- α-cristobalite SiO2(101) with 4.9 single silanols per nm², band of the C-O stretch of O bonded to C and Hf (mixed with the Hf-O stretch of O bonded to C and Hf; one mode per cell) at the reacting site after the step O-HfCl3* + tBuOH → O-HfCl2(OtBu)* + HCl (earlier: HfCl4 binds at O-H and loses Cl as HCl), 1.6 nm² cell: rev-vdW-DF2 (remark: the product may have lower forms) average interatomic distance in the bonds that stretch 1.463 Å